Computed values

r2SCAN+rVV10 run on P63/mmc Hf(0001) on Im-3 IrSb3(110) finished: shortest interatomic distance across the interface = 2.50 Å
r2SCAN+rVV10 run on bcc Nb(100)/cubic LaSb(100) junction finished: interface separation energy = 2.47 J/m^2, shortest interatomic distance across the interface = 3.01 Å, work function of Nb minus that of LaSb = -0.19 eV
r2SCAN meta-GGA run on substitutional Tl impurity (Ge or Si site) at the Si0.5Ge0.5-on-Si(111) interface, 1.95×10¹⁴ cm⁻² (remark: the alloy is an ordered stand-in) finished: segregation energy from bulk Si = -0.20 eV, bulk-to-interface segregation energy ΔE_seg (Si0.5Ge0.5 bulk reference) = 0.04 eV, impurity energy in bulk Si0.5Ge0.5 relative to bulk silicon = -0.23 eV
r2SCAN+rVV10 run on P63/m Ca5P3O12F(11-20) on P-3m1 La2O2S(0001) finished: interface separation energy = 0.74 J/m^2, shortest interatomic distance across the interface = 2.15 Å, dipole-induced potential shift at the interface = -0.70 eV
r2SCAN+rVV10 with HSE06 band edges run on F-43m TiPtSn(110) on P-43m Cu3NbS4(110) finished: valence band offset of TiPtSn with respect to Cu3NbS4 = 1.04 eV, conduction band offset of TiPtSn with respect to Cu3NbS4 = -0.34 eV
r2SCAN+rVV10 run on tetragonal WSi2(101)/lorándite TlAsS2(001) junction (remark: this method failed a lab check: work of separation) finished: interface separation energy = 1.19 J/m^2
r2SCAN+rVV10 run on P2/c YTaO4(001) on I-42m Cu2CdSnTe4(101) finished: interface separation energy = 0.64 J/m^2, shortest interatomic distance across the interface = 1.95 Å, dipole-induced potential shift at the interface = -0.29 eV
r2SCAN meta-GGA run on Sr0.7La0.3O0.7N0.3/ML WS2 interface (remark: a learned potential made the glass; this method failed its lab check) finished: density of the dielectric = 4.648 g/cm3, ε∞ of the gate dielectric = 4.417
r2SCAN+rVV10 run on Pnma SrTa2O6(001) on Pa-3 SrN2O6(110) finished: interface separation energy = 0.77 J/m^2, shortest interatomic distance across the interface = 2.25 Å, dipole-induced potential shift at the interface = -0.85 eV
r2SCAN+rVV10 run on cubic LaRh2(110)/cubic AlP(110) junction finished: shortest interatomic distance across the interface = 2.30 Å, dipole-induced potential shift at the interface = -0.73 eV
HSE06 + SOC run on Zn0.1875Mg0.8125S/GaP on Al0.875Ga0.125P(110) (remark: this method failed a lab check: barrier for electrons) finished: conduction band offset of GaP with respect to Zn0.1875Mg0.8125S = -0.181 eV
r2SCAN meta-GGA run on RuGa on Ge(111) finished: energy per unit interface area = 0.73 J/m^2
r2SCAN+rVV10 run on monolayer Bi2Se3 on HfTe2 finished: unrelaxed interfacial cleavage energy = 0.238 J/m^2, height of the monolayer above the substrate surface = 3.463 Å, contact work function = 4.871 eV, change in vacuum level upon adsorption of the 2D material = 0.094 eV
r2SCAN+rVV10 run on P4/nmm BaZrN2(001) on R3m BaTiO3(11-20) finished: interface separation energy = 0.56 J/m^2, shortest interatomic distance across the interface = 2.70 Å, dipole-induced potential shift at the interface = -1.38 eV
r2SCAN+rVV10 run on B2 PrMg(110)/hexagonal GaN(11-20) junction finished: shortest interatomic distance across the interface = 2.23 Å, dipole-induced potential shift at the interface = -1.06 eV
r2SCAN with hybrid band edges run on Ga0.9Al0.1O1.09N0.27/GaN interface (remark: a learned potential made the glass; this method failed a lab check: barrier for electrons) finished: electron tunneling barrier = 0.285 eV